{"compound": "a-SiO2 with 4.1 surface OH sites per nm²", "system": "band of the antisymmetric C-H stretch of CH2 bonded to C and N (the lower in wavenumber of 2 such; one mode per cell) at the reacting site before the step (O)2Hf(NEtMe)2* + H2O → (O)2Hf(NEtMe)(OH)* + HNEtMe (earlier: Hf(NEtMe)4 binds at O-H and loses NEtMe as HNEtMe, then the grafted group loses NEtMe as HNEtMe to another O-H), 1.5 nm² surface cell", "method": "rev-vdW-DF2", "remark": "such values missed their lab check in r2SCAN+rVV10; one small patch, and a learned potential made the glass", "band position (harmonic approximation) [cm^-1]": 2858}